DFT results

formula  symmetry  case  functional  remark  result
Ba4PbAt4  -  (001) film, about 11 Å thick (on the ordered crystal's own axes)  HSE06  -  calculated energy band gap 0.8 eV
BiSO₃F(010) surface  P2₁/m  7.1 Å film  HSE06  doubtful: it includes the strain energy of another functional's geometry  surface energy 0.2 J/m^2